- a free-standing (110) film of 6 cation layers cut from tetragonal (P42/nmc) ZrO2, indexed on a 3.6 × 3.6 × 5.2 Å cell, with 1 HCl taken up on each face per 26 Å² cell: PBEsol on r2SCAN+rVV10 geometries (remark: not checked against measurements; the film left that phase as it relaxed, and what it became depends on the search) slab energy in excess of the bulk crystal and free HCl at 0 K, divided by the total area of both surfaces 0.187 J/m², formation energy relative to monoclinic P21/c bulk and gas-phase HCl at 0 K 130.2 meV per cation, adsorption energy per HCl relative to the bare film (negative if favorable) -2.703 eV
- free-standing (100) slab of tetragonal (P42/nmc) Hf₀.₅Zr₀.₅O₂ with 8 cation layers, bare slab with cations ordered in alternating Hf and Zr planes, Miller indices for a 3.6 × 3.6 × 5.2 Å cell: LDA on r2SCAN+rVV10 geometries (remark: not checked against measurements; the film left that phase as it relaxed, and what it became depends on the search) surface excess energy per unit area relative to the parent crystal, averaged over both sides 1.476 J/m², relative energy with the bulk monoclinic (P21/c) phase set to zero 511.6 meV per cation, abs. face-to-face vacuum-level offset 0.00 eV
- free-standing HfO₂ slab (parent phase: polar orthorhombic Pca21, orientation: (111), cation layers: 5), polarization axis c, -1.5% applied biaxial strain, adsorbate-free: LDA on r2SCAN+rVV10 geometries (remark: not checked against measurements; includes the effect of the field from its faces' net charge) surface excess energy per unit area, averaged over both sides and referenced to the equally strained crystal 1.628 J/m², energy relative to the unstrained bulk monoclinic (P21/c) phase 491.7 meV per cation